According to HSE, substitutional S next to substitutional Mg in cubic diamond (C) (charge -1, spin 1/2, about Cs symmetry, nucleus: C with 3 C at 1.50 to 1.52 Å and 1 S at 1.84 Å, 1.84 Å from the atom with the most spin) (remark: this charge is never the stable one; probably depends on the cell's size) has a ¹³C hyperfine tensor eigenvalue with the smallest absolute value of 173 MHz, an A(¹³C) principal value (second largest in magnitude) of 174 MHz, an A(¹³C) principal value (largest in magnitude) of 227 MHz and a core spin-polarisation contribution to the ¹³C Fermi contact term of -18.7 MHz.